First-principles data

tetragonal Li2CaSiO4 (lithium calcium silicate) in I-42m, No. 121 was studied in r2SCAN, of the electrons alone, at long wavelengths, where its birefringence equals 0.021 and its refractive index equals 1.703.
Within r2SCAN+U, orthorhombic CuMg2O3 (copper magnesium oxide) in Immm, No. 71 is found to have a density of 4.74 g/cm³ and an energy above competing phases of 66 meV/atom.